CdMnSe2 in Pm, no. 6, +1% biaxial strain in the (100) plane; GGA-PBEsol (remark: doubtful); reciprocal of the direction-averaged inverse hole effective mass: 0.383 m_0
Hf3SSe5 in P3m1, no. 156; r2SCAN+rVV10; C33: 36.75 GPa; C44: 10.81 GPa; ν_VRH: 0.216